tetradymite-type Sb$_2$Te$_2$S
functional: DFT-r2SCAN
remark: without LO-TO splitting
ω$_{max}$(Γ): 209 cm-1

MgGeP$_2$ [P$\bar{4}$m2]
functional: DFT-r2SCAN
calculated Kane energy at the minimum direct band gap: 1.57 eV
calculated energy of the absorption threshold above the fundamental gap: 0.30 eV

ZrReBe [Pnma]
functional: DFT-PBEsol
density: 10.86 g/cm^3
DOS(E$_F$): 0.62 per eV per atom

InGa$_2$AsP$_2$ [Imm2], temperature: 300, carriers: holes, doping: 19
functional: phonons at Γ and the response to a field (r²SCAN+rVV10)
static dielectric constant used in AMSET: 12.6
effective phonon energy for polar optical scattering: 40 meV

Cs$_2$TeI$_4$ [P4/mmm], start: r²SCAN
functional: G0W0@r²SCAN
minimum direct band gap E$_g$ (G0W0 on r2SCAN): 2.89 eV
energy difference between the lowest direct and fundamental quasiparticle gaps (G₀W₀, r²SCAN starting point): 0.03 eV

KCON [R-3c]
functional: DFT-r2SCAN
average volume per atom: 14.2 Å^3/atom

CsGeClF$_2$ [P2$_1$/m]
functional: r²SCAN+rVV10
average volume per atom: 25.0 Å^3/atom

Na$_2$Ag$_2$Sn [R$\bar{3}$m]
functional: DFT-PBEsol
magnetic moment: 0.00 Bohr magnetons per atom

CsSc(SO4)2 [P-3]
functional: r²SCAN+rVV10
magnetic moment: 0.00 Bohr magnetons per atom

RuCu2AlSi [P4/nmm]
functional: DFT-r2SCAN
density: 7.66 g/cm^3
formation energy with respect to competing phases: 39 meV atom⁻¹
cohesive energy per atom: 4.86 eV/atom
DOS(E$_F$): 0.22 per eV per atom

Li4Bi2O5 [Cmcm]
functional: DFT-r2SCAN
effective mass of electrons: 0.34 m_e

KSnBr$_3$ [R3c]
functional: r²SCAN+rVV10
density: 3.64 g/cm^3
formation energy with respect to competing phases: 37 meV atom⁻¹
cohesive energy per atom: 3.04 eV/atom

Te$_3$Cl$_2$ [P2$_1$/c]
functional: r²SCAN+rVV10
largest principal effective mass of holes: 1.89 m_e
separation ΔE between the top valence band and the next lower band at the hole band edge: 0.23 eV
smallest vertical gap to the next band up among states near the conduction band edge: 0.05 eV
smallest energy separation to the next band among states near the valence band maximum: 0.00 eV
splitting between the spin-up and spin-down conduction band minima: 0.00 eV
absolute VBM offset between spin channels: 0.00 eV

OsBe4Si [F-43m]
functional: DFT-r2SCAN
ΔH$_f$: -0.35 eV/atom

HfTa$_3$N$_6$ [C2/m]
functional: DFT-PBE
ΔH$_f$: -1.03 eV/atom

ThCr2Si2-type LaPd$_2$As$_2$
functional: DFT-r2SCAN
ΔH$_f$: -0.99 eV/atom

LaPt$_2$Cd$_2$ [I4/mmm]
functional: DFT-PBEsol
magnetic moment: 0.00 Bohr magnetons per atom

BaAuInSb [Cmcm]
functional: anisotropic Eliashberg theory in PBEsol
superconducting critical temperature T$_c$ (anisotropic Migdal–Eliashberg): 2.5 K

rucklidgeite (PbBi$_2$Te$_4$) [R$\bar{3}$m]
functional: optB86b-vdW
average volume per atom: 34.3 Å^3/atom

ordered Rb$_{0.5}$Na$_{0.5}$ZnP [Pmma]
functional: DFT-r2SCAN
ε$_s$: 17.5

SrIrN [P4/mmm]
functional: rev-vdW-DF2
density: 8.65 g/cm^3
formation energy with respect to competing phases: -110 meV atom⁻¹
DOS(E$_F$): 0.27 per eV per atom

Ba$_2$CdSi$_2$O$_7$ [P$\bar{4}$2$_1$m]
functional: r²SCAN, averaged at 300 K
average hole effective mass: 2.78 m_e

Li$_3$Pt$_3$H$_4$ [Pmmm]
functional: DFT-r2SCAN
r2SCAN resistivity of a square wire of width 8 nm at 300 K: 5.0 μΩ·cm

LiAcSbH [P3m1]
functional: DFT-HSE06
calculated bandgap energy: 1.91 eV